Crystal; Space group; Method; Result
YScMgZn; P4mm; DFT-r2SCAN; "mean Bader charge (Y) 1.23 e; mean Bader charge (Sc) 1.22 e; mean Bader charge (Mg) -0.46 e; mean Bader charge (Zn) -1.99 e"
Mo3NiB3; Cmcm; DFT-r2SCAN; "elastic constant (C11) 543 GPa; elastic constant (C12) 230 GPa; elastic constant (C13) 201 GPa; elastic constant (C22) 554 GPa; elastic constant (C23) 163 GPa; elastic constant (C33) 586 GPa"
LaMn2Ir3; P6/mmm; DFT-r2SCAN; "electrons per atom (filled shells, La 5d) 2.3; band centre from the Fermi level (filled shells, La 5d) -2.68 eV; electrons per atom (filled shells, La 4f) 0.2; band centre from the Fermi level (filled shells, La 4f) -1.79 eV; electrons per atom (filled shells, Mn 3d) 5.5; band centre from the Fermi level (filled shells, Mn 3d) -2.87 eV"
Sc6Ni2Au; Immm; DFT-r2SCAN; "permittivity at 633 nm (ε1) -3.5; permittivity at 633 nm (ε2) 17"
WFe4Ni; F-43m; DFT-r2SCAN; "log moment slope with log volume 2.60; hydrostatic bulk modulus 149 GPa"
Mg3Ru2ZnSn3; P-62m; DFT-r2SCAN; resistivity times mean free path along worst axis 25.3 ×10⁻¹⁶ Ω m²
Ca8Pd3Ag2; Cmmm; DFT-r2SCAN; "width of hyperbolic range 0.00 eV; mean interband ε2 from 800 to 2500 nm 37"
Rb8CrZr6Br20; Fm-3m; r2SCAN+rVV10; "nearest neighbours (Cr–Zr) 2.45 Å; nearest neighbours (Zr–Br) 2.77 Å; nearest neighbours (Rb–Br) 3.17 Å"